intermetallic Ti₃Rh₄In in R3̄m | DFT-r2SCAN | states at the Fermi level per eV per atom of its element (Ti 3d) 0.76 | states at the Fermi level per eV per atom of its element (Rh 4d) 0.48 | states at the Fermi level per eV per atom of its element (In 5s) 0.015 | states at the Fermi level per eV per atom of its element (In 5p) 0.29
inverse Heusler Mn2NiGa in F-43m | DFT-r2SCAN | states at the Fermi level per eV per atom of its element (Mn 3d) 0.47 | states at the Fermi level per eV per atom of its element (Ni 3d) 0.51 | states at the Fermi level per eV per atom of its element (Ga 4s) 0.039 | states at the Fermi level per eV per atom of its element (Ga 4p) 0.28
Tb₅Si₃B in P6₃/mcm | DFT-r2SCAN | states at the Fermi level per eV per atom of its element (Tb 5d) 0.84 | states at the Fermi level per eV per atom of its element (Si 3p) 0.41 | states at the Fermi level per eV per atom of its element (B 2p) 1.09
intermetallic BaCuZn₂ in R3m | DFT-r2SCAN | states at the Fermi level per eV per atom of its element (Ba 5d) 0.93 | states at the Fermi level per eV per atom of its element (Cu 3d) 0.092 | states at the Fermi level per eV per atom of its element (Zn 3d) 0.008
Ta5Mo2 in C2/m | DFT-r2SCAN | states at the Fermi level per eV per atom of its element (Ta 5d) 0.73 | states at the Fermi level per eV per atom of its element (Mo 4d) 0.51
strontium gold aluminum silicide (Sr₂Au₃Al₄Si) in P4̄m2 | DFT-r2SCAN | states at the Fermi level per eV per atom of its element (Sr 4d) 0.52 | states at the Fermi level per eV per atom of its element (Au 5d) 0.089 | states at the Fermi level per eV per atom of its element (Al 3p) 0.45 | states at the Fermi level per eV per atom of its element (Si 3p) 0.30
intermetallic Ca₂LaCu₄Ga₂ in C2/m | DFT-r2SCAN | states at the Fermi level per eV per atom of its element (Ca 3d) 0.42 | states at the Fermi level per eV per atom of its element (La 5d) 1.22 | states at the Fermi level per eV per atom of its element (La 4f) 0.081 | states at the Fermi level per eV per atom of its element (Cu 3d) 0.10 | states at the Fermi level per eV per atom of its element (Ga 4s) 0.031 | states at the Fermi level per eV per atom of its element (Ga 4p) 0.64
calcium gallium germanide (Ca₃Ga₄Ge₆) in C2/m | DFT-r2SCAN | states at the Fermi level per eV per atom of its element (Ca 3d) 0.064 | states at the Fermi level per eV per atom of its element (Ga 4s) 0.020 | states at the Fermi level per eV per atom of its element (Ga 4p) 0.036 | states at the Fermi level per eV per atom of its element (Ge 4s) 0.020 | states at the Fermi level per eV per atom of its element (Ge 4p) 0.072
Ni4Pt3 in R3 | DFT-r2SCAN | states at the Fermi level per eV per atom of its element (Ni 3d) 1.37 | states at the Fermi level per eV per atom of its element (Pt 5d) 0.62
CaMg3Ga4 in P4/mmm | DFT-r2SCAN | states at the Fermi level per eV per atom of its element (Ca 3d) 0.28 | states at the Fermi level per eV per atom of its element (Ga 4s) 0.092 | states at the Fermi level per eV per atom of its element (Ga 4p) 0.39
intermetallic TiW in P2₁/m | DFT-r2SCAN | states at the Fermi level per eV per atom of its element (Ti 3d) 1.18 | states at the Fermi level per eV per atom of its element (W 5d) 0.60
intermetallic Au₂PdAl in Fmmm | DFT-r2SCAN | states at the Fermi level per eV per atom of its element (Au 5d) 0.092 | states at the Fermi level per eV per atom of its element (Pd 4d) 0.26 | states at the Fermi level per eV per atom of its element (Al 3p) 0.34
PdCu5Ga2 in Pbam | DFT-r2SCAN | states at the Fermi level per eV per atom of its element (Pd 4d) 0.27 | states at the Fermi level per eV per atom of its element (Cu 3d) 0.11 | states at the Fermi level per eV per atom of its element (Ga 4s) 0.069 | states at the Fermi level per eV per atom of its element (Ga 4p) 0.53
titanium tantalum boride (TiTaB₄) in P6/mmm | DFT-r2SCAN | states at the Fermi level per eV per atom of its element (Ti 3d) 0.59 | states at the Fermi level per eV per atom of its element (Ta 5d) 0.46 | states at the Fermi level per eV per atom of its element (B 2p) 0.066
intermetallic NiRh₂Pt in I4̄m2 | DFT-r2SCAN | states at the Fermi level per eV per atom of its element (Ni 3d) 1.32 | states at the Fermi level per eV per atom of its element (Rh 4d) 1.26 | states at the Fermi level per eV per atom of its element (Pt 5d) 0.87
strontium protactinium oxide (Sr₃PaO₆) in R3̄ | DFT-r2SCAN | states at the Fermi level per eV per atom of its element (Sr 4d) 0.081 | states at the Fermi level per eV per atom of its element (Pa 6d) 0.004 | states at the Fermi level per eV per atom of its element (Pa 5f) 0.28 | states at the Fermi level per eV per atom of its element (O 2p) 0.57
Ir2Zn3Ga in C2/c | DFT-r2SCAN | states at the Fermi level per eV per atom of its element (Ir 5d) 0.58 | states at the Fermi level per eV per atom of its element (Zn 3d) 0.014 | states at the Fermi level per eV per atom of its element (Ga 4s) 0.068 | states at the Fermi level per eV per atom of its element (Ga 4p) 0.33
calcium lanthanum phosphide (CaLaP) in I4/mmm | r2SCAN+rVV10 | states at the Fermi level per eV per atom of its element (Ca 3d) 0.18 | states at the Fermi level per eV per atom of its element (La 5d) 1.60 | states at the Fermi level per eV per atom of its element (La 4f) 0.080 | states at the Fermi level per eV per atom of its element (P 3p) 0.082
intermetallic MgPd₂Al₉ in I4₁/amd | DFT-r2SCAN | states at the Fermi level per eV per atom of its element (Pd 4d) 0.12 | states at the Fermi level per eV per atom of its element (Al 3p) 0.18
tantalum niobium boride (TaNb₂B₂) in P4/mbm | DFT-r2SCAN | states at the Fermi level per eV per atom of its element (Ta 5d) 0.39 | states at the Fermi level per eV per atom of its element (Nb 4d) 0.31 | states at the Fermi level per eV per atom of its element (B 2p) 0.083
La2NbO5 in Pnma | DFT-r2SCAN | states at the Fermi level per eV per atom of its element (La 5d) 0.027 | states at the Fermi level per eV per atom of its element (La 4f) 0.013 | states at the Fermi level per eV per atom of its element (Nb 4d) 1.00 | states at the Fermi level per eV per atom of its element (O 2p) 0.041
intermetallic Sc₅NbCo₆ in Immm | DFT-r2SCAN | states at the Fermi level per eV per atom of its element (Sc 3d) 0.22 | states at the Fermi level per eV per atom of its element (Nb 4d) 0.53 | states at the Fermi level per eV per atom of its element (Co 3d) 0.15
hafnium zirconium gold nitride (HfZrAuN) in Cmcm | DFT-r2SCAN | states at the Fermi level per eV per atom of its element (Hf 5d) 0.40 | states at the Fermi level per eV per atom of its element (Zr 4d) 0.30 | states at the Fermi level per eV per atom of its element (Au 5d) 0.047 | states at the Fermi level per eV per atom of its element (N 2p) 0.044
intermetallic SrYIn₂ in P4/mmm | DFT-r2SCAN | states at the Fermi level per eV per atom of its element (Sr 4d) 0.42 | states at the Fermi level per eV per atom of its element (Y 4d) 0.75 | states at the Fermi level per eV per atom of its element (In 5s) 0.050 | states at the Fermi level per eV per atom of its element (In 5p) 0.42
Ba8InSn2 in C2/m | DFT-r2SCAN | states at the Fermi level per eV per atom of its element (Ba 5d) 0.33 | states at the Fermi level per eV per atom of its element (In 5s) 0.012 | states at the Fermi level per eV per atom of its element (In 5p) 0.22 | states at the Fermi level per eV per atom of its element (Sn 5s) 0.015 | states at the Fermi level per eV per atom of its element (Sn 5p) 0.059
Ni₂La₃B₂N₃ in I4/mmm | DFT-r2SCAN | states at the Fermi level per eV per atom of its element (La 5d) 0.38 | states at the Fermi level per eV per atom of its element (La 4f) 0.069 | states at the Fermi level per eV per atom of its element (Ni 3d) 0.57 | states at the Fermi level per eV per atom of its element (B 2p) 0.23 | states at the Fermi level per eV per atom of its element (N 2p) 0.092
rubidium cadmium fluoride (RbCd₂F₆) in P3̄1m | DFT-r2SCAN | states at the Fermi level per eV per atom of its element (Cd 4d) 0.45 | states at the Fermi level per eV per atom of its element (F 2p) 0.59
intermetallic SrAu₄Zn₂ in I4/mmm | DFT-r2SCAN | states at the Fermi level per eV per atom of its element (Sr 4d) 0.42 | states at the Fermi level per eV per atom of its element (Au 5d) 0.047 | states at the Fermi level per eV per atom of its element (Zn 3d) 0.005
intermetallic SrY₅Ag₆ in Cmmm | DFT-r2SCAN | states at the Fermi level per eV per atom of its element (Sr 4d) 0.62 | states at the Fermi level per eV per atom of its element (Y 4d) 0.87 | states at the Fermi level per eV per atom of its element (Ag 4d) 0.056
NiCe₃SiS₇ in P6₃ | DFT-r2SCAN | states at the Fermi level per eV per atom of its element (Ce 5d) 0.091 | states at the Fermi level per eV per atom of its element (Ce 4f) 1.02 | states at the Fermi level per eV per atom of its element (Ni 3d) 0.88 | states at the Fermi level per eV per atom of its element (Si 3p) 0.006 | states at the Fermi level per eV per atom of its element (S 3p) 0.054
intermetallic Cu₃Sn in P6₃/mmc | DFT-r2SCAN | states at the Fermi level per eV per atom of its element (Cu 3d) 0.083 | states at the Fermi level per eV per atom of its element (Sn 5s) 0.054 | states at the Fermi level per eV per atom of its element (Sn 5p) 0.42
cesium lead plutonium bromide (Cs₄Pb₃PuBr₁₂) in C2/m | r2SCAN+U | states at the Fermi level per eV per atom of its element (Pb 6s) 0.001 | states at the Fermi level per eV per atom of its element (Pb 6p) 0.37 | states at the Fermi level per eV per atom of its element (Pu 6d) 0.015 | states at the Fermi level per eV per atom of its element (Pu 5f) 2.65 | states at the Fermi level per eV per atom of its element (Br 4p) 0.012